•N≡Si2Ga dangling bond with an added H, near the interface of Si3N4 on polar-face GaN, a-Si3N4/GaN(0001) Ga-face, interface 1, 1.4 Å into the a-Si3N4 by r²SCAN (remark: one site in one model; the carrier is trapped on other atoms nearby; a lower structure may be missing; a form with H as a separate proton is probably lower; not checked against measurements) → H binding energy (positive if bound) relative to interstitial H 1.8 Å into amorphous Si3N4, Fermi level at the VBM of GaN -1.16 eV